HSE06 ΔSCF on r²SCAN+rVV10 geometries gives a Cl atom (in AlCl2; bonded to Al; accepting an H bond from O; one of 2 alike) of the adsorbed product of the step O-H* + AlCl3 → O-AlCl2* + HCl on hydroxylated hexagonal La2O3(0001), with 10.0 OH per nm² (coverage 0.83 per nm²) (remark: its lab check passed, but had no case like this; one of several forms of this termination; the surface is metastable, as it has a lower form; the product may have lower forms; a little less sure, as it converged slowly) a core-level Cl 2p3/2 binding energy (from the vacuum level of the adsorbate-free surface, calibrated to one measured line) of 203.01 eV. r2SCAN meta-GGA gives dissolved W in HfB2 (space group P6/mmm) (rich limits set by the pure elements or spontaneous vacancies, ignoring other compounds) (remark: not checked against measurements; may not be converged with the cell's size; this route is in doubt) an equilibrium activation energy of diffusion as an interstitial, from its most stable site (Hf-rich) of 13.22 eV and an equilibrium activation energy of diffusion as an interstitial, from its most stable site (B-rich) of 16.43 eV. a mean-field microkinetic model on rev-vdW-DF2 (worse than guessing on published processes) gives thermal ALD of RuAl on Al/Ru-terminated RuAl(110) from Ru(acac)3, then Al(CH3CH(CH2)CH3)3 (doses: 10 Pa for 2 s then 100 Pa for 10 s, with 5 s purges, acac: acetylacetonate) (remark: this model missed its lab check; the precursor already loosens a ligand as it lands; the model has no sink for the precursor's carbon, so any that stays limits growth; the cycles deposit an excess of the co-reactant's metal, with solid Al2O3 favoured; not yet steady) a net Al growth per cycle (300 °C) of 1.3 atoms/nm² and a net Ru growth per cycle (300 °C) of 0.00 atoms/nm². r²SCAN+rVV10 gives HNMe2 adsorbed on Ge(110), with one H on each top Ge atom (coverage 0.74 per nm², intact) a net Bader charge on the adsorbate of 0.01 e and a vacuum level shift on adsorption of -0.36 eV. HSE06 on r²SCAN geometries gives an In atom (bonded to 5 O and 1 H; to 6 O without the defect; 2.04 Å from the defect) at an O vacancy holding two H (charge +2; as one H on metal and a hydroxyl; the missing O was bonded to 1 In, 1 Ga and 1 Zn; nearest metals Ga at 2.0 Å, In at 2.2 Å, Zn at 2.2 Å, Ga at 3.2 Å and Ga at 3.8 Å) in amorphous multicomponent oxide with In, Ga and Zn cations in a mole ratio of 1:4:1 (remark: such values missed their lab check, which had only other elements; a learned potential made the glass) a quadrupole coupling C_Q of ¹¹⁵In of -309 MHz. DFT (PBEsol) predicts that the manganese interstitial (Mn_i) in c-AsB (at the lowest point of the migration energy curve) (remark: not checked against measurements) has a lowest principal value of the elastic dipole (positive if it expands the crystal) (charge 0) of 7.1 eV, a middle principal value of the elastic dipole (positive if it expands the crystal) (charge 0) of 7.1 eV and a highest principal value of the elastic dipole (positive if it expands the crystal) (charge 0) of 10.1 eV. r²SCAN on HSE06 geometries predicts that a chromium dopant on a zirconium site (Cr_Zr) in monoclinic O2Zr (space group No. 14) (charge 0, spin 1, about C1 symmetry, nucleus: Zr with 7 O at 2.04 to 2.28 Å, 3.1 Å from the atom with the most spin) has a net spin on the atom (in its Voronoi cell) of 0.006 electrons. optB86b-vdW on r²SCAN geometries predicts that rhenium impurity atoms dissolved in MoN (space group No. 62) (chemical potentials bounded by the elemental phases or spontaneous vacancy formation, competing compounds not considered) (remark: the same calculation in r2SCAN missed its lab check; the perfect host can distort, which makes this less sure; this route is in doubt) has an equilibrium activation energy of diffusion by Mo vacancies, from its most stable site (Mo-rich) of 3.82 eV and an equilibrium activation energy of diffusion by Mo vacancies, from its most stable site (N-rich) of 2.75 eV. rev-vdW-DF2 predicts that the band of the Hf-O stretch of O bonded to Hf and Mg (one mode per cell) at the reacting site after the step Mg-O-H* + Hf(NMe2)4 → Mg-O-Hf(NMe2)3* + HNMe2 (earlier: MgCp2 binds at O-H and loses Cp as CpH, then H2O replaces the grafted group's Cp with OH, releasing CpH) on (101)-oriented alpha-cristobalite SiO2 with 4.9 Q3 Si-OH surface sites per nm² (A_cell = 1.6 nm²) (remark: not checked against measurements; the product may have lower forms) has an infrared intensity (per cell, field normal to the surface) of 240 km/mol. PBEsol ΔSCF on r²SCAN+rVV10 geometries predicts that a surface Cu atom (bonded to 9 Cu, and to O of the adsorbate; 0.1 Å above the adsorbate-free surface's top heavy atom; one of 3 alike) beside the adsorbed product of the step MoO2Cl2 → MoOCl2* + O* on pristine copper (111) substrate (areal coverage of 1.14 per square nanometer) (remark: its lab check passed, but had no case like this; not fully relaxed in its magnetic state; the product may have lower forms) has a core-level Cu 2p3/2 binding energy (from the Fermi level, calibrated to one measured line) of 932.42 eV and a core-level Cu 2p3/2 binding-energy shift (relative to the substrate's own line) of -0.40 eV. optB86b-vdW on r²SCAN geometries predicts that a tantalum dopant on a zirconium site (Ta_Zr) in B2Zr (space group No. 191) (chemical potentials bounded by the elemental phases or spontaneous vacancy formation, competing compounds not considered) (remark: not checked against measurements; may not be converged with the cell's size) has a solution energy (Zr-rich, Ta from bulk Ta) of 0.98 eV and a solution energy (B-rich, Ta from bulk Ta) of -2.18 eV. r²SCAN on HSE06 geometries predicts that an oxygen divacancy (V_O–V_O) in zircon-type O4SiZr (charge +1, spin 1/2, about C2v symmetry, nucleus: Si with 2 O at 1.65 Å, with the most spin) has a net spin on the atom (in its Voronoi cell) of 0.355 electrons. r2SCAN meta-GGA gives defect complex of W_Zn and H near the interface of amorphous HfO2 on amorphous InGaZn4O7 (at a depth of 2.7 Å in amorphous InGaZn4O7 from interface 1) (remark: one site in one model; one charge is only metastable; the glass itself may hold the carrier; includes a wider rearrangement of the stack; not checked against measurements) a transition level above valence band of amorphous InGaZn4O7 (+3/+2) of 1.81 eV. r²SCAN ΔSCF on r²SCAN+rVV10 geometries gives an O atom (bonded to C; one of 2 alike) of intact adsorbed dicobalt hexacarbonyl tert-butylacetylene on bare Ru(0001) (coverage 0.63 per nm²) (remark: its lab check passed, but had no case like this; partly dissociated, with a bond stretched by over 18%; a charge-transfer final state, so the main line may lie higher) a core-level O 1s binding energy (from the Fermi level, calibrated to one measured line) of 532.44 eV. RPBE//rev-vdW-DF2 gives the dissociation of adsorbed SiH(CH3)3 into adsorbed Si(CH3)3 and H on F-precovered Mo(110) (10.7 F atoms per nm²) (lateral cell area: 1.12 nm²) (remark: the layer has a lower arrangement that the search missed; the layer rearranges into a higher form than its reference, and a lower one may exist; any barrier to entering the layer is left out) an energy of the transition state relative to the gas-phase reactant of 0.12 eV. HISS predicts that interstitial H near the interface of Si3N4 with Al0.25Ga0.75N of either polarity (in amorphous Si3N4, 0.1 Å from interface 2 with N-face Al0.25Ga0.75N(000-1), bonded to 1 N in charge state +1 and to 1 Si in charge state -1) (remark: one site in one model; the H stays a proton, with its electrons on the stack's own atoms; the same calculation in HSE06 missed its lab check) has an effective correlation energy U (charge 0) of -1.08 eV. r²SCAN+rVV10 predicts that one NH3 molecule in amorphous SiOₓ with x = 1.75 (modelled as Si40O70) (at one cell's bottleneck, in a ring of 8 Si and 7 O atoms, centred 2.39 Å from the nearest atom of the undisturbed glass, closest contact H to O 1.98 Å) (remark: the glass is a bond-switching model) has a length of the hop over the barrier of 3.5 Å, a largest net move of an atom of the glass in the hop over the barrier of 0.4 Å, a barrier of that single hop from its shallower side (at coarser settings) of 0.59 eV and a barrier of that single hop from its deeper side (at coarser settings) of 0.90 eV. LAK with a full core hole on r²SCAN geometries gives an O atom (neighbours In at 2.08 Å (which has 5 O), In at 2.20 Å (6 O), In at 2.29 Å (5 O), In at 2.45 Å (6 O); 2.32 Å from the defect) at an O vacancy (charge +2; the missing O was bonded to 4 In; nearest metals In at 2.5 Å, In at 2.5 Å, In at 2.5 Å, In at 2.7 Å and In at 3.5 Å) in amorphous In2O3 (remark: such values missed their lab check; a learned potential made the glass) a shift of the onset of the O K-edge absorption (relative to the same atom without the defect) of -0.85 eV and a shift of the centroid of the O K-edge absorption (relative to the same atom without the defect) of -0.37 eV. r²SCAN+rVV10//rev-vdW-DF2 gives Al(N(CH3)2)3 adsorbed on Al/Ni-terminated NiAl(110) precovered with 4.3 N(CH3)2 per nm² (lateral cell area: 1.64 nm²) (remark: the same calculation in rev-vdW-DF2 missed its lab check on clean surfaces; the search may have missed a lower arrangement of the layer) an adsorption energy (negative if bound) of -0.71 eV. r²SCAN with HSE06 band edges predicts that a rhenium dopant on a gallium site (Re_Ga) in Al7GaN8 (space group No. 8) (alloy with ordered site occupancies) (remark: spin-orbit coupling matters here, and is left out; less sure for a partly filled d or f shell; the host's gap may be too narrow) has a transition level above valence band (+2/+1) of 2.42 eV, a transition level below conduction band (+2/+1) of 2.81 eV, a transition level above valence band (+1/0) of 3.24 eV, a transition level below conduction band (+1/0) of 1.99 eV, a transition level above valence band (0/-1) of 4.31 eV and a transition level below conduction band (0/-1) of 0.92 eV. r²SCAN+rVV10//rev-vdW-DF2 gives adsorbed SiH2I2 on Si-terminated NiSi2(111) carrying 6.1 pre-adsorbed I per nm² (lateral cell area: 1.15 nm²) (remark: the same calculation in rev-vdW-DF2 missed its lab check on clean surfaces) an adsorption energy (negative if bound) of -0.64 eV and a change in adsorption energy from the clean surface (positive if weaker) of -0.09 eV. RPBE//r²SCAN+rVV10 predicts that the removal of one surface atom as WBr4(g) on initially clean W(110) after adsorption of 10.6 Br atoms per nm² (A = 0.85 nm² per surface cell) (remark: not checked against measurements; an upper bound) has a removal energy (at the easiest site found, with any ligands taken from the surface) of 1.02 eV. r2SCAN meta-GGA predicts that an In atom (bonded to 5 O; 3.76 Å from the defect) at an O vacancy (charge 0; the missing O was bonded to 1 In and 3 Zn; nearest metals In at 1.5 Å, Zn at 1.9 Å, Zn at 2.2 Å, Zn at 2.9 Å and Zn at 3.3 Å) in amorphous ternary oxide containing indium and zinc in a mole ratio of 1 to 1 (remark: not checked against measurements; a learned potential made the glass; with the core hole its sign may differ) has an initial-state In 1s binding-energy shift (relative to its element's mean in the defect-free film) of -0.26 eV and an initial-state In 1s binding-energy shift (relative to the same atom without the defect) of -0.25 eV. r2SCAN meta-GGA predicts that V_Si near the Al2O3/4H-SiC(0001) interface (in 4H-SiC at a depth of 4.0 Å from its C-face (000-1) interface with Al2O3 (no. 2), 4 C in the site's first shell) (remark: one site in one model; the defect moves or rebonds away from this site; includes a wider rearrangement of the stack; involves a charge that breaks a bond of the interface's own; a broken-symmetry spin state; the same calculation in HSE06 missed its lab check) has an effective correlation energy U (charge 0) of 0.51 eV. dielectric-dependent range-separated hybrid r²SCAN predicts that (F_S–V_S) pair, both in one S plane, in free-standing trigonal-prismatic (2H) monolayer WS2 has a most stable charge with Fermi level in mid gap of 0.00 e, a highest stable charge of 1 e and a lowest stable charge of -1 e. ωB97M-V/SMD//B3LYP-D4 gives the first intermediate in the aqueous oxidation of the Si-Ge bond of SiF3-Ge(SiH3)3 (a cluster model of SiGe) by peracetic acid (3 further explicit waters, etchant at 1 mol/L, multistep oxidation; at this point: adduct) a Si-Ge Wiberg bond order (bond to the leaving group) of 0.81, an intrinsic atomic orbital charge on the central Si of 1.70 e, an intrinsic atomic orbital charge on the leaving Ge of -0.37 e and a Si-O Wiberg bond order (new bond) of 0.55. RPBE//rev-vdW-DF2 gives the reaction NH3* + Br* → NH2* + HBr* on Sc/Si-terminated ScSi(010) (axes c < a < b) (remark: not checked against measurements) a reaction energy (each species adsorbed separately) of 1.97 eV. HSE06 ΔSCF on r²SCAN+rVV10 geometries gives an N atom (in C6H17HfN2O; bonded to 2 C and Hf; one of 2 alike) of the adsorbed product of the step O-Hf(NEtMe)3* + H2O → O-Hf(NEtMe)2(OH)* + HNEtMe (earlier: Hf(NEtMe)4 binds at O-H and loses NEtMe as HNEtMe) on Ta2O5 (amorphous, 4.7 surface OH per nm²) (areal coverage of 0.79 per square nanometer) (remark: not checked against measurements; one small patch, and a learned potential made the glass; the surface is metastable, as it has a lower form; the product may have lower forms) a core-level N 1s binding-energy shift (relative to N bonded to 2 C and Hf in gaseous Hf(NEtMe)4) of -0.68 eV. harmonic transition-state theory on r²SCAN+rVV10//rev-vdW-DF2 gives the surface step ZrF4* + AlH3* → AlH3F* + ZrF3* at the Al-terminated (110) facet of D0_23-type ZrAl3 (remark: the same calculation in rev-vdW-DF2 missed its lab check on barriers) a log10 of the forward rate constant in s⁻¹ (200 °C, per site at unit coverages) of -1.2, a log10 of the forward rate constant in s⁻¹ (300 °C, per site at unit coverages) of 1.4, a log10 of the forward rate constant in s⁻¹ (400 °C, per site at unit coverages) of 3.2 and a log10 of the backward rate constant in s⁻¹ (300 °C, per site at unit coverages) of 9.7. r²SCAN+rVV10 predicts that a Si dangling bond (backed by two Si and one Ge, a centre of the Pb family) near the interface of SiO2 on fully strained Si0.5Ge0.5(001) (a_∥ = a_Si) (0.9 Å into the Si0.5Ge0.5 from interface 1, total charge 0, reaction: Si-H + H′2 → Si-H′ + HH′) (remark: one path at one site in one model; the same calculation in HSE06 missed its lab check) has an energy of the initial state relative to the neutral passivated site alone and H2 in the gas of -0.02 eV and an energy of the transition state relative to the neutral passivated site alone and H2 in the gas of 2.45 eV. optB88-vdW//rev-vdW-DF2 predicts that MoO2Br2 adsorbed on the Br-precovered (6.5 nm⁻²), Si-terminated (112) surface of tetragonal MoSi2 (lateral cell area: 1.24 nm²) (remark: the same calculation in rev-vdW-DF2 missed its lab check on clean surfaces; the surface itself rearranges; it may split as it lands; the layer has a lower arrangement that the search missed) has an adsorption energy (negative if bound) of -2.06 eV. r²SCAN with HSE06 band edges predicts that an iron dopant on an aluminum site (Fe_Al) in Al5O12Y3 garnet (Wyckoff position 24d, 4-fold coordinated by O, mean distance 1.77 Å, chemical potentials at the lowest formation energy: Δμ(Fe) = 0 eV, Δμ(Al) = -4.1 eV (referenced to the elements)) (remark: not checked against measurements) has a formation energy with Fermi level in mid gap of 0.22 eV.